RPBE predicts that Sn (space group Pm-3m) (at 0.5 GPa) has a total DOS at the Fermi energy of 0.604 states/eV per atom, a Voigt–Reuss–Hill shear modulus of 12.39 GPa, a VRH-averaged elastic modulus E of 34.15 GPa, a C11 of 108.1 GPa, a C12 of 15.73 GPa and a C44 of 2.87 GPa. Experimentally, Sn (tetragonal, I41/amd) at ambient pressure has a shear modulus of 18.4 GPa. Experimentally, Sn (β, I41/amd) at ambient pressure has a Young's modulus of 54 GPa.
r²SCAN predicts that rhombohedral HfZr2WCl12 (space group #166) has a calculated E_g of 0.0 eV.
PBE+U gives monoclinic LiCoMo2O8 (space group #15) a formation enthalpy of -1.9 eV atom⁻¹.
r²SCAN gives rock-salt ZnO (space group #225) (strained +1.5% in shear between [110] and [001]) an energy relative to the unstrained structure of 0.788 meV/atom and a stress in shear of 1.417 GPa.
LDA predicts that trigonal HfCrSb2 (space group #164) (under biaxial strain of +1% in the (0001) plane) has a density of states within about 0.4 eV of the Fermi energy of 0.582 states/eV per atom, a max. atomic spin moment m_s of 2.793 μB, an energy relative to the unstrained structure of 1.238 meV/atom and an average in-plane normal stress (+ tensile, − compressive) of 0.854 GPa.
CHGNet 0.3.0 (machine-learned potential) predicts that delta-WN (space group P-6m2) (remark: without LO-TO splitting) has a highest-frequency Γ mode without LO–TO splitting of 293 cm^-1.
HSE06 gives Ge3Pb5O8 (space group Imm2) a calculated E_g of 1.4 eV.
LDA gives tetragonal Ti4Co5Ni (space group #123) an electron spin polarization in an energy window around E_F of -9.81 %.